Calculated properties

With SOGGA, we obtain for IrGaS (space group Pmn21, No. 31) an enthalpy of formation of -0.47 eV atom⁻¹. Calculations on CaTlSbCl6 (space group P312, No. 149) with r²SCAN+SOC yield an enthalpy of formation of -1.60 eV atom⁻¹. With HSE06, we obtain for Ca2Mg2SiGe (space group Pmc21, No. 26) an enthalpy of formation of -0.54 eV atom⁻¹. Calculations on RuPdCuGa (space group Pmmm, No. 47) with TPSS yield an enthalpy of formation of -0.24 eV atom⁻¹. Calculations on NaIn2GaI4 (space group P2/m, No. 10) with PBEsol yield an enthalpy of formation of -0.73 eV atom⁻¹. Calculations on Cs2PdH6 (space group Fm-3m, No. 225) with PET-OMAD-S (machine-learned potential) yield an enthalpy of formation of -0.29 eV atom⁻¹. With optB86b-vdW, we obtain for Ba2AgCuS4 (space group P4/mmm, No. 123) (remark: doubtful: it includes the strain energy of another functional's geometry) an enthalpy of formation of -1.22 eV atom⁻¹. With HSE06, we obtain for Hg2Mg3ZnS4Se2 (space group Pm, No. 6) an enthalpy of formation of -1.00 eV atom⁻¹.